compound	space group	functional	density [g/cm³]	energy above competing phases [meV/atom]	cohesive energy [eV/atom]
Lu₂TaNbO₈	P2	DFT-r2SCAN	8.80	3	7.29